First-principles data

| Formula | Space group | Method | ΔHf [eV/atom] |
|---|---|---|---|
| CaCu₄In | F4̄3m | DFT-PBEsol | -0.2 |
| CuLi₃Nb₄O₁₂ | P1 | DFT-r2SCAN | -2.6 |
| C₂Nb₂Zr | R3m | DFT-r2SCAN | -0.7 |
| Al₂GaP₃ | Cc | DFT-r2SCAN | -0.7 |